Simulation summary

Calculations on the (010) face of ordered Sn0.5Ge0.5Te (Cm) (d_slab = 8.6 Å) with r2SCAN yield a theoretical electronic band gap of 0.6 eV.

Calculations on the (110) surface of YAlSi (Cmcm) (11.1 Å film) with WC yield a theoretical electronic band gap of 0.0 eV.

With PBEsol, we obtain for the (110) face of Ni2Si (Fm-3m) (d_slab = 9.4 Å) a theoretical electronic band gap of 0.0 eV. Measurements on bulk Ni2Si (Pnma) find a band gap of 0 eV (metallic, no gap).

With HSE06@PBE, we obtain for the (110) face of GaAs (d_slab = 4.1 Å) a theoretical electronic band gap of 2.1 eV. In the lab, bulk GaAs (F-43m) shows a band gap of 1.42 eV (300 K, bulk).

Calculations on ZnCd4MgSe3S3 (Pm) with HSE06@PBE yield a theoretical electronic band gap of 2.1 eV.

Calculations on the (010) face of Pd2Ir (Cmmm) (d_slab = 5.8 Å) with PBEsol yield a theoretical electronic band gap of 0.0 eV.

With PBEsol, we obtain for the (010) face of AuLiAsCl (Pmmn) (d_slab = 11.9 Å) a theoretical electronic band gap of 0.0 eV.

Calculations on orthorhombic PbCsBr3 with HSE06 yield a theoretical electronic band gap of 3.7 eV.

Calculations on tetragonal scheelite VBiO4 (I41/a) with optB86b-vdW yield a theoretical electronic band gap of 2.1 eV.

With HSE06, we obtain for the (11-20) surface of wurtzite InN (P63mc) (7.1 Å film) a theoretical electronic band gap of 1.3 eV. Measurements on bulk InN (wurtzite, P63mc) find a band gap of 0.7 eV (298 K, approximate).

With PBE0@PBE, we obtain for Mg6P3Br2Cl (R32) a theoretical electronic band gap of 2.4 eV.

With HSE06, we obtain for an ultrathin sheet of HfSSe (P3m1) (layer number N = 1) a theoretical electronic band gap of 1.5 eV.